Within GGA-PBEsol, TaNiB2 (space group Cmcm) is found to have a shear modulus of 197 GPa and a Young's modulus of 489 GPa.

Li₂Ni₅O₆ (space group P3̄m1) was studied in a learned potential, on slabs that it relaxed and DFT didn't, where its mean surface energy of the equilibrium shape, from slabs that a learned potential relaxed and DFT didn't equals 0.57 J/m², its share of the equilibrium shape on its main form of face, from slabs that a learned potential relaxed and DFT didn't equals 70 %, its flatness of the equilibrium shape, from slabs that a learned potential relaxed and DFT didn't equals 5.58, its elongation of the equilibrium shape, from slabs that a learned potential relaxed and DFT didn't equals 1 and its sphericity of the equilibrium shape, from slabs that a learned potential relaxed and DFT didn't equals 0.56.

Within r²SCAN+U, a neutral missing W atom (Va_{W}) in Ti₃V₂W(PO₄)₆ (space group R3) (under tungsten-rich conditions) is found to have a defect formation energy of 3.34 eV.

Within r²SCAN+D4, La7O8Te2 (space group I4mm) is found to have a density of 5.86 g/cm³, an energy above competing phases of 76 meV/atom and a states at Fermi level of 0.08 per eV per atom.